W2IrCo (P4/mmm) by LDA => electronic density of states near the Fermi level (within about 0.2 eV) 0.610 states/eV per atom, avg. Fermi velocity v_F 5.056 10⁵ m/s
CaPd2PSi (I4mm), fixed CaPd2PAs cell by LDA => electronic density of states near the Fermi level (within about 0.2 eV) 0.466 states/eV per atom